formula & theory & remark & shortest interfacial Ru–Al bond, adsorbate Ru to surface Al [Å] & shortest adsorbate-surface Ru-Ru bond length [Å] & shortest interfacial F–Al bond, adsorbate F to surface Al [Å] & longest Ru-F bond length in the adsorbate [Å] \\
\hline
RuF3 on Al-terminated RuAl(100) & rev-vdW-DF2 & some starts fell apart, so it may be short-lived & 2.53 & 3.09 & 1.77 & 2.13 \\